Formula	Space group	System	Functional	Share of the lattice thermal conductivity that is tunnelling between modes at 300 K by the Boltzmann equation in a learned potential, with one element's mass changed [%]	Share of the heat-carrying phonons' scattering that is by four-phonon collisions at 300 K by the Boltzmann equation in a learned potential, with one element's mass changed [%]	Free path beyond which half of the heat is carried at 300 K by the Boltzmann equation in a learned potential, with one element's mass changed [nm]	Lattice thermal conductivity along a at 300 K by the Boltzmann equation in a learned potential, with one element's mass changed [W/(m K)]	Lattice thermal conductivity along b at 300 K by the Boltzmann equation in a learned potential, with one element's mass changed [W/(m K)]	Lattice thermal conductivity along c at 300 K by the Boltzmann equation in a learned potential, with one element's mass changed [W/(m K)]
K2BaTa2O7	I4/mmm, No. 139	temperature: 300, mass of: K, mass: 137.3	Boltzmann equation in PET-MAD, on a structure that the potential relaxed and DFT didn't, with K's mass set to 137.3	7.93	7.9	6.1	5.59	5.59	1.14
NaPN2	I-42d, No. 122	temperature: 300, mass of: Na, mass: 6.9	Boltzmann equation in PET-MAD, on a structure that the potential relaxed and DFT didn't, with Na's mass set to 6.9	1.98	9.1	50.1	25.37	25.37	17.74
YVO4	I41/amd, No. 141	temperature: 300, mass of: Y, mass: 45.0	Boltzmann equation in PET-MAD, on a structure that the potential relaxed and DFT didn't, with Y's mass set to 45	4.61	10.9	27.1	9.03	9.03	15.62
MgP4	P21/c, No. 14	temperature: 300, mass of: Mg, mass: 112.4	Boltzmann equation in PET-MAD, on a structure that the potential relaxed and DFT didn't, with Mg's mass set to 112.4	1.95	8.8	84.7	4.42	4.79	4.49
Y3Al5O12	Ia-3d, No. 230	temperature: 300, mass of: Y, mass: 45.0	Boltzmann equation in PET-MAD, on a structure that the potential relaxed and DFT didn't, with Y's mass set to 45	12.65	1.9	87.2	12.15	12.15	12.15
La3BiO7	P-1, No. 2	temperature: 300, mass of: La, mass: 209.0	Boltzmann equation in PET-MAD, on a structure that the potential relaxed and DFT didn't, with La's mass set to 209	15.66	6.8	30.0	2.66	2.57	2.86
La3YO6	Ia-3	temperature: 300, mass of: Y, mass: 45.0	Boltzmann equation in PET-MAD, on a structure that the potential relaxed and DFT didn't, with Y's mass set to 45	8.94	2.2	79.4	5.37	5.37	5.37